First-principles data

4H-SiC (P63mc) with B on 2.78% of the C sites (1.3×10²¹ cm⁻³), periodic array of neutral dopants, site beside 4 Si (quasi-cubic), at the undoped r2SCAN lattice, site symmetry 3m, no spin-orbit coupling | LAK on r2SCAN geometries (remark: not checked against measurements; another form is close in energy, and other methods may prefer it; its carriers are neither clearly free nor bound; the valence band edge is ill-defined) | calculated mean energy of the minority-spin impurity band in the gap (above the valence band edge) 0.25 eV | calculated bottom of the minority-spin impurity band in the gap (above the valence band edge) -0.10 eV | calculated top of the minority-spin impurity band in the gap (above the valence band edge) 0.47 eV | filling of the minority-spin impurity band in the gap 35 % | share on B of the minority-spin impurity band in the gap 20 % | share on B's neighbors of the minority-spin impurity band in the gap 20 %
SiGe (F-43m) at a substitutional N doping level of 2.2×10²⁰ cm⁻³ (Si-site dopant fraction x = 0.926%), ordered alloy, periodic array of neutral dopants, at the undoped r2SCAN lattice, no spin-orbit coupling | LAK on r2SCAN geometries (remark: not checked against measurements) | calculated mean energy of the minority-spin impurity band in the gap (above the valence band edge) 0.83 eV | calculated bottom of the minority-spin impurity band in the gap (above the valence band edge) 0.67 eV | calculated top of the minority-spin impurity band in the gap (above the valence band edge) 0.88 eV | filling of the minority-spin impurity band in the gap 1 % | share on N of the minority-spin impurity band in the gap 12 % | share on N's neighbors of the minority-spin impurity band in the gap 35 %
3C polytype of SiC (F-43m) with nitrogen substituting for 3.7% of the silicon at a dopant density of 1.8×10²¹ cm⁻³, periodic array of neutral dopants, at the undoped r2SCAN lattice, site symmetry 3m, no spin-orbit coupling | r²SCAN (remark: not checked against measurements; the valence band edge is ill-defined) | calculated mean energy of the minority-spin impurity band in the gap (above the valence band edge) 0.30 eV | calculated bottom of the minority-spin impurity band in the gap (above the valence band edge) -0.30 eV | calculated top of the minority-spin impurity band in the gap (above the valence band edge) 0.69 eV | filling of the minority-spin impurity band in the gap 100 % | share on N of the minority-spin impurity band in the gap 20 % | share on N's neighbors of the minority-spin impurity band in the gap 26 %
cubic SiC (3C, F-43m) doped with 4.5×10²⁰ cm⁻³ Ga (0.926% of the C sites), periodic array of neutral dopants, at the undoped r2SCAN lattice, no spin-orbit coupling | TASK on r2SCAN geometries (remark: not checked against measurements) | calculated mean energy of the minority-spin impurity band in the gap (above the valence band edge) 1.15 eV | calculated bottom of the minority-spin impurity band in the gap (above the valence band edge) 1.10 eV | calculated top of the minority-spin impurity band in the gap (above the valence band edge) 1.21 eV | filling of the minority-spin impurity band in the gap 67 % | share on Ga of the minority-spin impurity band in the gap 30 % | share on Ga's neighbors of the minority-spin impurity band in the gap 25 %
GaN (P63mc) with Cd on 6.25% of the Ga sites (2.7×10²¹ cm⁻³), periodic array of neutral dopants, at the undoped r2SCAN lattice, no spin-orbit coupling | HSE06 on r2SCAN geometries (remark: not checked against measurements; its carriers are neither clearly free nor bound; the valence band edge is ill-defined) | calculated mean energy of the minority-spin impurity band in the gap (above the valence band edge) 0.79 eV | calculated bottom of the minority-spin impurity band in the gap (above the valence band edge) 0.36 eV | calculated top of the minority-spin impurity band in the gap (above the valence band edge) 1.11 eV | filling of the minority-spin impurity band in the gap 11 % | share on Cd of the minority-spin impurity band in the gap 17 % | share on Cd's neighbors of the minority-spin impurity band in the gap 66 %
2H-WSe2 (P63/mmc) with N on 1.56% of the Se sites (5.0×10²⁰ cm⁻³), bulk layered crystal, periodic array of neutral dopants, at the undoped r2SCAN+rVV10 lattice, no spin-orbit coupling | TASK on r2SCAN+rVV10 geometries (remark: not checked against measurements; its carriers are neither clearly free nor bound; the valence band edge is ill-defined) | calculated mean energy of the minority-spin impurity band in the gap (above the valence band edge) 0.14 eV | calculated bottom of the minority-spin impurity band in the gap (above the valence band edge) 0.09 eV | calculated top of the minority-spin impurity band in the gap (above the valence band edge) 0.25 eV | filling of the minority-spin impurity band in the gap 10 % | share on N of the minority-spin impurity band in the gap 12 % | share on N's neighbors of the minority-spin impurity band in the gap 15 %
2H-MoSe2 (P63/mmc) with N on 1.56% of the Se sites (5.0×10²⁰ cm⁻³), bulk layered crystal, periodic array of neutral dopants, at the undoped r2SCAN+rVV10 lattice, no spin-orbit coupling | LAK on r2SCAN+rVV10 geometries (remark: not checked against measurements; its carriers are neither clearly free nor bound; the valence band edge is ill-defined) | calculated mean energy of the minority-spin impurity band in the gap (above the valence band edge) 0.18 eV | calculated bottom of the minority-spin impurity band in the gap (above the valence band edge) 0.13 eV | calculated top of the minority-spin impurity band in the gap (above the valence band edge) 0.26 eV | filling of the minority-spin impurity band in the gap 5 % | share on N of the minority-spin impurity band in the gap 11 % | share on N's neighbors of the minority-spin impurity band in the gap 15 %
P63mc GaN containing 1.2×10²¹ cm⁻³ of Cd_Ga substitutional defects (2.78% of Ga sites), periodic array of neutral dopants, at the undoped r2SCAN lattice, no spin-orbit coupling | TASK on r2SCAN geometries (remark: not checked against measurements; its carriers are neither clearly free nor bound; the valence band edge is ill-defined) | calculated mean energy of the minority-spin impurity band in the gap (above the valence band edge) 0.17 eV | calculated bottom of the minority-spin impurity band in the gap (above the valence band edge) 0.08 eV | calculated top of the minority-spin impurity band in the gap (above the valence band edge) 0.31 eV | filling of the minority-spin impurity band in the gap 19 % | share on Cd of the minority-spin impurity band in the gap 11 % | share on Cd's neighbors of the minority-spin impurity band in the gap 41 %
C-doped InP (F-43m, 6.25% of In sites substituted, 1.2×10²¹ cm⁻³), periodic array of neutral dopants, at the undoped r2SCAN+rVV10 lattice, site symmetry 3m, no spin-orbit coupling | LAK on r2SCAN geometries (remark: not checked against measurements; another form is close in energy, and other methods may prefer it; the valence band edge is ill-defined) | calculated mean energy of the minority-spin impurity band in the gap (above the valence band edge) 1.42 eV | calculated bottom of the minority-spin impurity band in the gap (above the valence band edge) 1.08 eV | calculated top of the minority-spin impurity band in the gap (above the valence band edge) 1.49 eV | filling of the minority-spin impurity band in the gap 0.0 % | share on C of the minority-spin impurity band in the gap 26 % | share on C's neighbors of the minority-spin impurity band in the gap 16 %
SiGe (F-43m) at a substitutional N doping level of 8.7×10²⁰ cm⁻³ (Ge-site dopant fraction x = 3.7%), ordered alloy, periodic array of neutral dopants, at the undoped r2SCAN lattice, site symmetry 3m, no spin-orbit coupling | TASK on r2SCAN geometries (remark: not checked against measurements; another form is close in energy, and other methods may prefer it) | calculated mean energy of the minority-spin impurity band in the gap (above the valence band edge) 0.92 eV | calculated bottom of the minority-spin impurity band in the gap (above the valence band edge) 0.22 eV | calculated top of the minority-spin impurity band in the gap (above the valence band edge) 1.26 eV | filling of the minority-spin impurity band in the gap 0.0 % | share on N of the minority-spin impurity band in the gap 12 % | share on N's neighbors of the minority-spin impurity band in the gap 33 %
Si (Fd-3m) with N on 1.85% of the Si sites (9.2×10²⁰ cm⁻³), periodic array of neutral dopants, at the undoped r2SCAN lattice, site symmetry 3m, no spin-orbit coupling | HSE06 on r2SCAN geometries (remark: not checked against measurements; another form is close in energy, and other methods may prefer it) | calculated mean energy of the minority-spin impurity band in the gap (above the valence band edge) 1.06 eV | calculated bottom of the minority-spin impurity band in the gap (above the valence band edge) 0.47 eV | calculated top of the minority-spin impurity band in the gap (above the valence band edge) 1.32 eV | filling of the minority-spin impurity band in the gap 0.0 % | share on N of the minority-spin impurity band in the gap 10 % | share on N's neighbors of the minority-spin impurity band in the gap 32 %
3C-SiC (F-43m) with In on 3.7% of the Si sites (1.8×10²¹ cm⁻³), periodic array of neutral dopants, at the undoped r2SCAN lattice, no spin-orbit coupling | LAK on r2SCAN geometries (remark: not checked against measurements; its carriers are neither clearly free nor bound; the valence band edge is ill-defined) | calculated mean energy of the minority-spin impurity band in the gap (above the valence band edge) 0.29 eV | calculated bottom of the minority-spin impurity band in the gap (above the valence band edge) 0.03 eV | calculated top of the minority-spin impurity band in the gap (above the valence band edge) 0.53 eV | filling of the minority-spin impurity band in the gap 52 % | share on In of the minority-spin impurity band in the gap 16 % | share on In's neighbors of the minority-spin impurity band in the gap 36 %
InP (F-43m) with Ge on 1.56% of the P sites (3.1×10²⁰ cm⁻³), periodic array of neutral dopants, at the undoped r2SCAN+rVV10 lattice, no spin-orbit coupling | LAK on r2SCAN geometries (remark: not checked against measurements; its carriers are neither clearly free nor bound; the valence band edge is ill-defined) | calculated mean energy of the minority-spin impurity band in the gap (above the valence band edge) 0.08 eV | calculated bottom of the minority-spin impurity band in the gap (above the valence band edge) 0.04 eV | calculated top of the minority-spin impurity band in the gap (above the valence band edge) 0.16 eV | filling of the minority-spin impurity band in the gap 67 % | share on Ge of the minority-spin impurity band in the gap 14 % | share on Ge's neighbors of the minority-spin impurity band in the gap 14 %
cubic SiC (3C, F-43m) doped with 4.5×10²⁰ cm⁻³ Al (0.926% of the C sites), periodic array of neutral dopants, at the undoped r2SCAN lattice, no spin-orbit coupling | LAK on r2SCAN geometries (remark: not checked against measurements) | calculated mean energy of the minority-spin impurity band in the gap (above the valence band edge) 1.30 eV | calculated bottom of the minority-spin impurity band in the gap (above the valence band edge) 1.25 eV | calculated top of the minority-spin impurity band in the gap (above the valence band edge) 1.35 eV | filling of the minority-spin impurity band in the gap 67 % | share on Al of the minority-spin impurity band in the gap 20 % | share on Al's neighbors of the minority-spin impurity band in the gap 31 %
InP (F-43m) at a substitutional C doping level of 6.1×10²⁰ cm⁻³ (In-site dopant fraction x = 3.12%), periodic array of neutral dopants, at the undoped r2SCAN+rVV10 lattice, site symmetry 3m, no spin-orbit coupling | TASK on r2SCAN geometries (remark: not checked against measurements; another form is close in energy, and other methods may prefer it) | calculated mean energy of the minority-spin impurity band in the gap (above the valence band edge) 1.33 eV | calculated bottom of the minority-spin impurity band in the gap (above the valence band edge) 1.23 eV | calculated top of the minority-spin impurity band in the gap (above the valence band edge) 1.38 eV | filling of the minority-spin impurity band in the gap 0.0 % | share on C of the minority-spin impurity band in the gap 29 % | share on C's neighbors of the minority-spin impurity band in the gap 16 %
3C-SiC (F-43m) with N on 3.12% of the Si sites (1.5×10²¹ cm⁻³), periodic array of neutral dopants, at the undoped r2SCAN lattice, site symmetry 3m, no spin-orbit coupling | LAK on r2SCAN geometries (remark: not checked against measurements; the valence band edge is ill-defined) | calculated mean energy of the minority-spin impurity band in the gap (above the valence band edge) 0.41 eV | calculated bottom of the minority-spin impurity band in the gap (above the valence band edge) 0.12 eV | calculated top of the minority-spin impurity band in the gap (above the valence band edge) 0.62 eV | filling of the minority-spin impurity band in the gap 100 % | share on N of the minority-spin impurity band in the gap 23 % | share on N's neighbors of the minority-spin impurity band in the gap 25 %
3.0×10²¹ cm⁻³ Ga-doped SiC (polytype 4H, P63mc, Si-site dopant fraction 6.25%), periodic array of neutral dopants, site beside 4 C (hexagonal), at the undoped r2SCAN lattice, site symmetry 3m, no spin-orbit coupling | HSE06 on r2SCAN geometries (remark: not checked against measurements; another form is close in energy, and other methods may prefer it; its carriers are neither clearly free nor bound; the valence band edge is ill-defined) | calculated mean energy of the minority-spin impurity band in the gap (above the valence band edge) 0.25 eV | calculated bottom of the minority-spin impurity band in the gap (above the valence band edge) -0.47 eV | calculated top of the minority-spin impurity band in the gap (above the valence band edge) 0.79 eV | filling of the minority-spin impurity band in the gap 22 % | share on Ga of the minority-spin impurity band in the gap 17 % | share on Ga's neighbors of the minority-spin impurity band in the gap 49 %
SiGe (F-43m) at a substitutional N doping level of 7.3×10²⁰ cm⁻³ (Ge-site dopant fraction x = 3.12%), ordered alloy, periodic array of neutral dopants, at the undoped r2SCAN lattice, site symmetry 3m, no spin-orbit coupling | HSE06 on r2SCAN geometries (remark: not checked against measurements) | calculated mean energy of the minority-spin impurity band in the gap (above the valence band edge) 1.03 eV | calculated bottom of the minority-spin impurity band in the gap (above the valence band edge) 0.60 eV | calculated top of the minority-spin impurity band in the gap (above the valence band edge) 1.08 eV | filling of the minority-spin impurity band in the gap 0.0 % | share on N of the minority-spin impurity band in the gap 9 % | share on N's neighbors of the minority-spin impurity band in the gap 29 %